Simulation summary

crystal	system	functional	remark	change in electrostatic potential difference across the slab (vacuum above minus vacuum below) [mV]	switchable 2D polarization (half the absolute change in out-of-plane dipole moment per unit area) [pC/m]
bilayer of α-In2Se3-type Ga2Te3, upper layer fourfold side up and lower layer fourfold side down, sliding from AbBcA BaCcB to AbBcA CbAaC stacking	stacking listed bottom to top, anions in uppercase	LDA	not checked against measurements; rough, as the gap is nearly or fully closed; a layer's own planes slip at some shifts, so it may keep its form only by symmetry	-18.3	0.081